Relaxed structures from a DFT study of the aqueous cleavage of the Sc-N bond of ScCl2(H2O)-NHSc(OH)2(H2O) (a cluster model of ScN) by H2O2 (keeping its O-O bond); 3 further explicit waters

They can include metastable forms and fragments. Learned potentials proposed many of the starting structures.

The reactants' complex (2 Cl, 15 H, 1 N, 9 O and 2 Sc atoms, singlet), relaxed in B3LYP-D4 in a continuum of water:
29
pbc="F F F"
O 0.358 -2.852 -0.865
Sc 0.211 -1.734 1
O 0.188 -3.366 2.072
O -0.225 -0.527 2.796
N -1.472 -0.614 0.197
Sc -1.15 1.466 -0.417
O -0.761 3.647 -0.875
Cl -1.606 2.143 2.05
Cl -3.447 1.949 -1.159
O 2.42 -0.634 -2.095
O 1.155 -1.08 -2.629
O 1.923 -0.78 0.524
O -0.424 0.865 -2.185
O 0.959 1.651 0.275
H 0.62 -2.26 -1.633
H -0.239 -3.487 2.931
H 0.417 -0.47 3.522
H -0.607 0.378 2.677
H -1.821 -1.106 -0.631
H -1.482 4.292 -0.802
H 0.02 4.072 -0.483
H 1.042 2.104 1.128
H 0.525 -0.275 -2.476
H 2.744 -0.87 1.029
H 2.284 -0.71 -1.102
H -0.438 1.469 -2.941
H -2.248 -0.625 0.867
H -0.375 -3.412 -1.165
H 1.428 0.766 0.389

The products' complex (2 Cl, 15 H, 1 N, 9 O and 2 Sc atoms, singlet), relaxed in B3LYP-D4 in a continuum of water:
29
pbc="F F F"
O 0.802 -0.278 1.314
Sc 1.003 1.34 -0.166
O 2.479 2.003 1.357
O 1.456 2.845 -1.237
N -0.466 0.424 -1.637
Sc -2.732 -1.512 0.758
O 1.257 -2.399 -0.374
Cl -3.796 -3.344 1.97
Cl -4.521 -0.759 -0.768
O -1.579 -0.682 2.212
O -2.408 0.339 1.523
O 2.413 -0.091 -1.062
O -0.713 2.099 0.86
O -1.376 -2.233 -0.525
H -0.129 -0.434 1.702
H 2.751 2.932 1.424
H 2.115 -1.036 -0.968
H 1.881 3.636 -1.584
H -1.308 0.992 -1.754
H -1.16 2.891 0.522
H -0.056 0.314 -2.568
H 2.442 1.656 2.263
H 1.076 -1.152 0.959
H 2.67 0.039 -1.988
H 0.256 -2.425 -0.468
H -1.448 1.41 1.117
H -0.78 -0.511 -1.335
H 1.563 -3.312 -0.272
H -1.695 -2.754 -1.277

An intermediate (2 Cl, 15 H, 1 N, 9 O and 2 Sc atoms, singlet), relaxed in B3LYP-D4 in a continuum of water:
29
pbc="F F F"
O 1.595 0.142 -0.768
Sc -0.232 1.451 -0.79
O 1.185 2.67 -2.09
O -1.515 2.922 -0.923
N -1.269 0.182 0.686
Sc -1.048 -1.981 0.716
O 2.374 0.416 1.882
Cl -3.465 -2.33 1.093
Cl 0.368 -1.911 2.75
O 0.365 -2.216 -0.728
O -0.931 -2.091 -1.412
O -0.822 0.207 -2.316
O 0.848 2.424 0.932
O -1.03 -4.248 0.827
H 2.085 0.18 0.082
H 0.79 3.31 -2.704
H -0.909 -1.104 -1.861
H -1.456 3.821 -1.272
H -1.083 0.554 1.622
H 0.301 2.902 1.574
H -0.183 -4.718 0.89
H 1.861 2.195 -2.6
H 1.229 -0.788 -0.812
H -1.612 0.429 -2.828
H 1.839 -0.307 2.274
H 1.421 1.805 1.451
H -2.267 0.36 0.529
H 3.204 0.444 2.383
H -1.645 -4.72 1.411

An intermediate (2 Cl, 15 H, 1 N, 9 O and 2 Sc atoms, singlet), relaxed in B3LYP-D4 in a continuum of water:
29
pbc="F F F"
O 1.584 0.18 -0.599
Sc -0.186 1.54 -0.634
O 1.228 2.622 -2.015
O -1.39 3.057 -0.805
N -1.411 0.16 0.529
Sc -1.135 -2.025 0.459
O 2.187 0.323 2.133
Cl -3.589 -2.44 0.523
Cl 0.058 -1.95 2.682
O 0.484 -2.172 -0.747
O -0.768 -2.077 -1.534
O -0.809 0.334 -2.323
O 0.781 2.361 1.155
O -1.056 -4.299 0.642
H 2.052 0.169 0.262
H 0.894 3.261 -2.663
H -0.792 -0.673 -2.09
H -1.291 3.974 -1.089
H -1.375 0.455 1.51
H 0.251 2.884 1.776
H -0.219 -4.708 0.915
H 1.945 2.135 -2.454
H 1.216 -0.76 -0.707
H -0.354 0.447 -3.171
H 1.585 -0.401 2.418
H 1.313 1.712 1.688
H -2.381 0.326 0.242
H 2.931 0.322 2.754
H -1.751 -4.756 1.142

An intermediate (2 Cl, 15 H, 1 N, 9 O and 2 Sc atoms, singlet), relaxed in B3LYP-D4 in a continuum of water:
29
pbc="F F F"
O 2.684 1.654 1.115
Sc 0.742 0.676 0.604
O -0.265 2.49 -0.085
O 1.536 -1.186 1.299
N -1.118 -0.399 0.639
Sc -1.431 -2.157 -0.716
O -1.725 1.769 -2.144
Cl -1.562 -4.364 -1.956
Cl -3.814 -2.222 -0.053
O -1.485 -0.892 -2.337
O -0.103 -1.388 -2.289
O 0.301 1.495 2.644
O 1.338 0.453 -1.286
O -0.002 -2.981 0.524
H 3.036 1.694 2.019
H -0.821 2.974 0.545
H -1.588 0.783 -2.237
H 2.472 -1.398 1.167
H -1.287 -0.77 1.579
H 0.465 -0.601 -1.939
H 0.392 -3.825 0.262
H -0.836 2.298 -0.894
H 3.446 1.501 0.533
H 1.001 1.717 3.279
H -0.422 1.107 3.164
H 1.451 1.201 -1.888
H -1.897 0.243 0.464
H -1.464 2.149 -2.996
H 0.958 -2.019 0.985

An intermediate (2 Cl, 15 H, 1 N, 9 O and 2 Sc atoms, singlet), relaxed in B3LYP-D4 in a continuum of water:
29
pbc="F F F"
O -1.119 -1.787 1.584
Sc -1.878 -0.184 0.185
O -3.685 -1.413 -0.381
O -3.17 0.62 1.452
N -0.083 0.883 0.86
Sc 1.797 0.631 -0.209
O 3.845 0.392 -1.152
Cl 2.246 3.137 -0.22
Cl 1.948 -1.765 0.818
O 0.705 1.009 -2.071
O 1.119 -0.377 -1.855
O -1.024 -1.727 -1.235
O -1.753 1.029 -1.458
O 3.066 0.903 1.655
H -0.147 -1.903 1.453
H -3.732 -1.91 -1.213
H -0.165 -1.303 -1.548
H -2.911 1.368 2.007
H -0.298 1.884 0.811
H -2.313 0.824 -2.221
H 2.974 0.249 2.366
H -4.584 -1.103 -0.192
H -1.238 -1.611 2.531
H -0.789 -2.602 -0.892
H 4.514 1.084 -1.021
H -0.328 1.024 -1.88
H 0.073 0.691 1.854
H 3.868 0.175 -2.098
H 3.061 1.781 2.068

An intermediate (2 Cl, 15 H, 1 N, 9 O and 2 Sc atoms, singlet), relaxed in B3LYP-D4 in a continuum of water:
29
pbc="F F F"
O 1.133 3.067 0.027
Sc -0.315 1.379 0.419
O -1.241 1.517 -1.41
O 1.367 0.31 -0.634
N -1.437 -0.518 0.756
Sc -1.09 -2.138 -0.598
O 2.493 -1.124 1.467
Cl 0.291 -3.391 1.033
Cl -2.786 -3.813 -0.993
O -1.616 -0.925 -3.358
O -2.066 -0.701 -2.005
O 0.91 0.902 2.239
O -1.411 2.613 1.463
O 0.38 -1.829 -1.923
H 2.035 2.853 -0.261
H 1.938 -1.929 1.392
H 3.346 -1.411 1.828
H 1.062 -0.437 -1.223
H -1.288 -0.828 1.72
H -1.739 0.328 -1.782
H 1.069 -2.483 -2.11
H -1.89 2.218 -1.566
H 1.219 3.786 0.673
H 1.533 0.137 2.146
H 0.431 0.772 3.072
H -1.19 3.298 2.107
H -2.426 -0.246 0.708
H -0.704 -1.283 -3.174
H 1.99 -0.125 -0.014

An intermediate (2 Cl, 15 H, 1 N, 9 O and 2 Sc atoms, singlet), relaxed in B3LYP-D4 in a continuum of water:
29
pbc="F F F"
O 0.908 3.417 0.443
Sc -0.092 1.43 0.941
O -1.128 1.616 -0.801
O 1.743 0.673 -0.087
N -0.411 -0.724 1.265
Sc -0.747 -2.07 -0.407
O -1.067 -3.393 -2.247
Cl -0.221 -4.171 0.741
Cl -3.204 -1.934 -0.013
O -0.115 -0.418 -2.979
O -1.177 -0.532 -2.005
O 1.4 1.556 2.649
O -1.437 2.157 2.171
O 1.152 -1.64 -1.077
H 1.3 3.917 1.178
H -0.873 -2.96 -3.095
H -0.607 -4.247 -2.276
H 2.137 1.239 -0.767
H 0.426 -1.06 1.753
H -1.196 0.433 -1.528
H 1.838 -2.314 -1.178
H -1.955 2.115 -0.852
H 0.373 4.056 -0.054
H 2.212 1.029 2.584
H 1.075 1.435 3.555
H -1.398 2.327 3.121
H -1.176 -0.83 1.937
H 0.624 -0.863 -2.466
H 1.615 -0.244 -0.504

The products' complex (2 Cl, 15 H, 1 N, 9 O and 2 Sc atoms, singlet), relaxed in B3LYP-D4 in a continuum of water:
29
pbc="F F F"
O 1.757 0.359 0.945
Sc 1.164 1.017 -1.057
O -1.115 -2.166 -0.649
O 2.972 1.269 -1.748
N 0.142 1.991 -2.878
Sc -1.416 -2.327 1.477
O -0.842 1.169 -0.137
Cl -3.841 -2.514 0.918
Cl 0.04 -4.331 1.609
O -0.044 -1.02 2.141
O -1.335 -0.345 1.877
O 0.75 -0.84 -1.704
O -2.096 -2.859 3.549
O 1.271 3.155 -0.263
H 1.063 -0.216 1.429
H -1.908 -1.97 -1.17
H 1.333 -1.363 -2.271
H 3.59 2.01 -1.714
H 0.279 3.004 -2.915
H -2.858 -2.382 3.915
H 0.504 1.617 -3.76
H -0.331 -1.643 -1.089
H 2.604 -0.106 1.016
H 0.757 3.385 0.528
H -1.063 0.576 0.669
H -1.43 -2.878 4.256
H -0.869 1.833 -2.89
H -1.231 2.037 0.041
H 2.153 3.536 -0.125

A reactant or product on its own (2 Cl, 3 H, 3 O and 1 Sc atoms, singlet), relaxed in B3LYP-D4 in a continuum of water:
9
pbc="F F F"
O 1.098 1.083 0.986
O 1.317 1.619 -0.361
Sc -0.23 0.415 -0.613
O -0.481 -1.392 0.491
Cl -2.219 1.706 -0.527
Cl 0.042 -0.377 -2.838
H 1.869 0.503 1.146
H -1.143 -2.074 0.285
H -0.254 -1.483 1.432
